BaRh4B in P6/mmm
functional: r²SCAN
resistivity–mean free path product along the worst axis: 16.0 ×10⁻¹⁶ Ω m²
degree of spin polarization of the current: 24 %

Sc5CSe4 in I4/m
functional: r²SCAN
resistivity–mean free path product along the worst axis: 28.3 ×10⁻¹⁶ Ω m²
degree of spin polarization of the current: -22 %

MgNiIn5 in P4/mmm
functional: r²SCAN
resistivity–mean free path product along the worst axis: 10.6 ×10⁻¹⁶ Ω m²

Hf4ZnC2P in P-6m2
functional: r²SCAN
resistivity–mean free path product along the worst axis: 103 ×10⁻¹⁶ Ω m²